Calculated properties

According to r2SCAN, orthorhombic CuGeO3 [Pmma] (-1.5% uniaxial strain along [010]) (remark: not the ground state) has a magnetic moment of 0.20 μB per atom.